Computed values

Calculations on neutral antisite aluminum on the copper sublattice in IrCu2Al9 (space group P4/mmm) (48-atom host supercell) with GGA-PBEsol yield a density of states within about 0.4 eV of the Fermi energy of 0.354 states/eV per atom. With r2SCAN meta-GGA, we obtain for Fe substituting for Rh (site 4 of 5) in Ru7Rh5 (space group P3m1) (6.67% Fe) a density of states within about 0.4 eV of the Fermi energy of 0.984 states/eV per atom, a spin polarization ratio near the Fermi energy of 1.50 %, a total spin moment ms of the cell of 1.916 μ_B and a maximum spin magnetic moment on a single atom of 3.179 μ_B. Calculations on Ni2CuAl3 (space group P2_1/m) with WC yield a density of states within about 0.4 eV of the Fermi energy of 0.293 states/eV per atom. Calculations on a neutral missing iron atom (site 2 of 3) in Fe5NiB6 (space group Amm2) (36-atom host supercell) with BEEF-vdW yield a density of states within about 0.4 eV of the Fermi energy of 0.664 states/eV per atom, a spin polarization ratio near the Fermi energy of -40.06 %, a total spin moment ms of the cell of 11.55 μ_B and a maximum spin magnetic moment on a single atom of 1.148 μ_B. Calculations on CaCrMnP2 (space group I-4m2) with r2SCAN meta-GGA yield a density of states within about 0.4 eV of the Fermi energy of 0.452 states/eV per atom, a spin polarization ratio near the Fermi energy of -21.14 % and a maximum spin magnetic moment on a single atom of 2.158 μ_B. Calculations on a neutral In vacancy (site 1 of 5) in MgIn12Sn3 (space group P4/mmm) (32-atom cell) with r2SCAN meta-GGA yield a density of states within about 0.4 eV of the Fermi energy of 0.427 states/eV per atom. With HSE06 hybrid DFT, we obtain for PtNi2CuAl4 (space group Pmmm) a density of states within about 0.4 eV of the Fermi energy of 0.246 states/eV per atom. Calculations on gold replacing hafnium (13-fold site) in Hf3Te2 (space group I4/mmm) (1 out of 15) with r2SCAN+rVV10 yield a density of states within about 0.4 eV of the Fermi energy of 0.470 states/eV per atom. Calculations on titanium replacing vanadium (site 2 of 2) in V3Mo5 (space group P4/mmm) (dopant: Ti, 16.7%) with mBEEF yield a density of states within about 0.4 eV of the Fermi energy of 0.683 states/eV per atom. With GGA-PBEsol, we obtain for LuScNi2Ga4 (space group Amm2) a density of states within about 0.4 eV of the Fermi energy of 0.410 states/eV per atom, a Voigt–Reuss–Hill shear modulus of 66.38 GPa, a Young's modulus E in the Hill approximation of 167.4 GPa, a largest normal-mode wavenumber at the simulation cell's Brillouin-zone center of 251.7 cm⁻¹, a ΔH_mix relative to ScNiGa2 (Cmcm) and LuNiGa2 (Cmcm) of 2.657 meV/atom and a Voigt-Reuss-Hill Poisson ratio ν_VRH of 0.261. Calculations on RbCoO6I (space group P312) with r2SCAN meta-GGA yield a density of states within about 0.4 eV of the Fermi energy of 0.326 states/eV per atom, a spin polarization ratio near the Fermi energy of -95.33 % and a maximum spin magnetic moment on a single atom of 0.678 μ_B. Calculations on FeNi2O4 (space group Fd-3m) with TPSS yield a density of states within about 0.4 eV of the Fermi energy of 0.720 states/eV per atom, a spin polarization ratio near the Fermi energy of 30.07 % and a maximum spin magnetic moment on a single atom of 3.757 μ_B. Calculations on silver replacing palladium (13-fold site) in Pd3Ge (space group I4/mcm) (1 out of 24) with HSEsol yield a density of states within about 0.4 eV of the Fermi energy of 0.206 states/eV per atom. With MS-PBEl, we obtain for FeNi4Al3 (space group Cmmm) (remark: not the ground state) a density of states within about 0.4 eV of the Fermi energy of 0.612 states/eV per atom, a spin polarization ratio near the Fermi energy of -25.89 % and a maximum spin magnetic moment on a single atom of 2.686 μ_B. Calculations on HfV8W3 (space group P3m1) with HSE06 hybrid DFT yield a density of states within about 0.4 eV of the Fermi energy of 0.416 states/eV per atom. With GGA-PBEsol, we obtain for Y3Ru3Ga8 (space group C2/m) a density of states within about 0.4 eV of the Fermi energy of 0.532 states/eV per atom. With GGA-PBEsol, we obtain for Cr2Co3Ir3 (space group Fmmm) (remark: doubtful) a density of states within about 0.4 eV of the Fermi energy of 1.044 states/eV per atom, a spin polarization ratio near the Fermi energy of 33.22 %, a Voigt–Reuss–Hill shear modulus of 192.3 GPa, a Young's modulus E in the Hill approximation of 458.8 GPa, a largest normal-mode wavenumber at the simulation cell's Brillouin-zone center of 268.6 cm⁻¹ and a maximum spin magnetic moment on a single atom of 1.534 μ_B. Calculations on D022 VPd3 (space group I4/mmm) with r2SCAN meta-GGA yield a density of states within about 0.4 eV of the Fermi energy of 0.815 states/eV per atom, a spin polarization ratio near the Fermi energy of 38.55 % and a maximum spin magnetic moment on a single atom of 1.155 μ_B. With HISS, we obtain for V4GeSiN2 (space group P-6m2) (remark: doubtful: the k-mesh, or the interpolation on it, may be too coarse) a density of states within about 0.4 eV of the Fermi energy of 0.575 states/eV per atom. Calculations on iodine replacing tellurium in Pd2Te3 (space group R-3c) (1 out of 18) with MS-PBEl yield a density of states within about 0.4 eV of the Fermi energy of 0.511 states/eV per atom. Calculations on a neutral Co-on-Fe antisite (site 1 of 6) in Fe14CoNi (space group Cmmm) (32-atom cell) with r2SCAN meta-GGA yield a density of states within about 0.4 eV of the Fermi energy of 0.545 states/eV per atom, a spin polarization ratio near the Fermi energy of -50.80 %, a total spin moment ms of the cell of 79.28 μ_B and a maximum spin magnetic moment on a single atom of 2.935 μ_B. With HSE06 hybrid DFT, we obtain for neutral antisite chromium on the molybdenum sublattice in MoCrC (space group P3m1) (27-atom host supercell) a density of states within about 0.4 eV of the Fermi energy of 0.501 states/eV per atom. Calculations on copper replacing platinum in PtAg3 (space group Pm-3m) (1 out of 8) with HSE06 hybrid DFT yield a density of states within about 0.4 eV of the Fermi energy of 0.212 states/eV per atom. Calculations on Sr2TiTaO6 (space group Fm-3m) with GGA-PBEsol yield a density of states within about 0.4 eV of the Fermi energy of 0.211 states/eV per atom.